r²SCAN+rVV10 run on Si3Ge (112) [diamond structure (110)] covered by copper(I) bromide (110) finished: ideal work of separation = 1.25 J/m2, closest approach of atoms across the junction = 2.20 Å, potential step due to the interface dipole = -0.28 eV
r²SCAN+rVV10 run on niobium gallium carbide (0001) covered by ruthenium aluminide (111) finished: work of separation W_sep = 5.25 J/m2, d_min (film–substrate) = 2.30 Å, ΔΦ (RuAl relative to Nb2GaC) = -0.40 eV
r²SCAN+rVV10 run on F-43m GaAs(110) on R-3m KErS2(10-14) finished: work of separation W_sep = 0.53 J/m2, d_min (film–substrate) = 2.43 Å, interfacial dipole shift = 1.29 eV
r²SCAN+rVV10 run on Zr3GeO8 (001) covered by distrontium silicide (100) finished: work of separation W_sep = 1.01 J/m2, d_min (film–substrate) = 2.39 Å, interfacial dipole shift = -1.42 eV
r²SCAN+rVV10 run on nickel germanide (001) covered by TbMg (100) finished: work of separation W_sep = 3.14 J/m2, d_min (film–substrate) = 2.64 Å, ΔΦ (TbMg relative to NiGe) = -1.69 eV
r²SCAN+rVV10 run on lithium zinc nitride (110) covered by magnesium diboride (10-11) (remark: this method failed a lab check: work of separation) finished: work of separation W_sep = 2.04 J/m2
r²SCAN+rVV10 run on thallium (0001) deposited on corundum-type gallium oxide (0001) (remark: this method failed a lab check: a work of adhesion's change between two substrates) finished: work of separation W_sep = 0.82 J/m2, min(W_sep, 2γ_metal) = 0.82 J/m2, equilibrium wetting angle θeq = 41 degrees
r²SCAN+rVV10 run on InGaO3 (11-20) covered by rhombohedral barium titanate (11-20) finished: work of separation W_sep = 1.43 J/m2, d_min (film–substrate) = 1.90 Å, interfacial dipole shift = 0.19 eV